Within r²SCAN+D3(BJ), orthorhombic N (space group No. 63) (3 GPa) (remark: doubtful) is found to have a hole mass (harmonic mean over directions) of 3.342 m_e.

tetragonal CO2 (space group No. 136) was studied in HSE06+D3 (remark: doubtful), where its hole mass (harmonic mean over directions) equals 2.933 m_e.